Calculated properties

interstitial H atom near the interface of SiO₂ with GaN(11̄00), site in a-SiO₂ at 4.6 Å from interface no. 1, bound to 1 O in the +1 state and to 1 Si in the -1 state by DFT-r2SCAN (remark: one site in one model; one charge is only metastable; its depth differs with its charge; the same calculation in HSE06 missed its lab check) => defect transition level (+1/0) above EV of GaN 3.81 eV, defect transition level (+1/-1) above EV of GaN 2.92 eV
diamond (C), substitutional Ga, charge +1, spin 1, about C3v symmetry, nucleus: C with 3 C at 1.51 Å and 1 Ga at 1.76 Å, 2.95 Å from the atom with the most spin by r2SCAN on HSE06 geometries (remark: probably depends on the cell's size) => net unpaired spin inside the atomic Voronoi polyhedron 0.009 electrons
non-crystalline Ta₃N₅, one N2 molecule, at rest in the deepest energy well of a single cell, centered 2.73 Å from the closest atom of the undisturbed matrix, with a closest contact of 2.56 Å between N and Ta by r2SCAN+rVV10 (remark: a learned potential made the glass; for the intact gas, which may also react with the glass) => net Bader charge on the molecule -0.10 e, molecular bond length 1.114 Å, maximum displacement magnitude among the glass matrix atoms 0.10 Å, distortion energy of the glass matrix 0.09 eV
Mg_2 cluster on TiN(111) with O at 100% of the next-layer N sites, lowest-energy structure lying parallel to the surface by r2SCAN+rVV10 (remark: an idealized termination) => shortest Mg-Mg distance in the cluster 3.03 Å, minimum distance to surface O atoms 1.99 Å, overall charge state of the cluster from Bader charge analysis 2.85 e, Hirshfeld-partitioned net spin moment on the supported cluster 0.8 Bohr magnetons, E_adh, frozen free-cluster reference (positive = bound) 5.08 eV
Co in fcc Cu: grain-boundary diffusion, Σ9 (114)[11̄0] symmetric tilt by DFT-PBEsol (remark: the same calculation in r2SCAN missed its lab check) => Q = E_f + Em along [11̄0] (E_f = 0 if no defect must form) 1.60 eV, Q = E_f + Em along [221̄] (E_f = 0 if no defect must form) 1.68 eV, activation energy in the easiest direction minus the bulk value -0.77 eV, minimum Qgb plus segregation energy, relative to lattice diffusion -0.75 eV
reaction Mo((CH3)3CN)2(N(CH3)2)2* → Mo((CH3)3CN)2(CH3NCH2)(N(CH3)2)* + H* on Si-terminated tetragonal MoSi2(112) precovered with 4.8 Cl per nm², 1.65 nm² surface supercell by r2SCAN+rVV10//rev-vdW-DF2 (remark: the same calculation in rev-vdW-DF2 missed its lab check on clean surfaces' barriers; the surface itself rearranges; the layer rearranges into a higher form than its reference, and a lower one may exist; it binds differently on the clean surface) => transition-state destabilization relative to the clean surface, both energies referenced to the gas (positive = less stable) 1.44 eV
gaseous BH2(OH), name: hydroxyborane by G0W0@ωB97X-D3(BJ)//ωB97X-D3(BJ) => EB of occupied level 1 (numbered from the HOMO, degenerate levels grouped) 12.2 eV, EB of occupied level 2 (numbered from the HOMO, degenerate levels grouped) 13.8 eV, EB of occupied level 3 (numbered from the HOMO, degenerate levels grouped) 14.8 eV, EB of occupied level 4 (numbered from the HOMO, degenerate levels grouped) 16.5 eV, EB of occupied level 5 (numbered from the HOMO, degenerate levels grouped) 19.8 eV
Cu_i point defect near the interface of a-Al₂O₃ on a-InGaZn₄O₇, host a-Al₂O₃, depth from interface 1: 1.8 Å, bonded neighbors: 4 O at q = +3, 4 O at q = +1 by HISS (remark: one site in one model; not converged with the cell's size; the same calculation in HSE06 missed its lab check) => +2/+1 trap level above the valence band edge of amorphous InGaZn₄O₇ 2.66 eV